At the PET-OMAD-S (machine-learned potential) level, Nb3C2 (P4/mbm) shows a GH of 130.4 GPa, a Young's modulus (Voigt–Reuss–Hill average) of 336.1 GPa, a single-crystal elastic constant C11 of 448.4 GPa, a single-crystal elastic constant C12 of 205.1 GPa, a single-crystal elastic constant C13 of 162.5 GPa and a single-crystal elastic constant C33 of 429.1 GPa.

At the SevenNet-0 (machine-learned potential) level, HfO4W (#7) shows a GH of 40.11 GPa, a Young's modulus (Voigt–Reuss–Hill average) of 110.7 GPa, an ω_max(Γ) of the simulation cell of 584.6 1/cm, a ν (Hill average) of 0.380, a polycrystalline P-wave velocity of 4.542 km/s and a polycrystalline transverse sound velocity of 2.001 km/s.

At the PET-OMAD-S (machine-learned potential) level, Al8LaY3 (#115) shows a GH of 49.92 GPa, a Young's modulus (Voigt–Reuss–Hill average) of 121.6 GPa, an ω_max(Γ) of the simulation cell of 363.4 1/cm, a mixing energy relative to YAl2 and LaAl2 in the Fd-3m structure of 15.64 meV atom⁻¹, a ν (Hill average) of 0.218 and a polycrystalline P-wave velocity of 5.709 km/s.

According to DFT (PBEsol), CdO4Zn3 (#38) has a GH of 26.64 GPa, a Young's modulus (Voigt–Reuss–Hill average) of 74.37 GPa, a ν (Hill average) of 0.396, a polycrystalline P-wave velocity of 5.182 km/s, a polycrystalline transverse sound velocity of 2.153 km/s and a Debye temperature (elastic) of 304.9 K.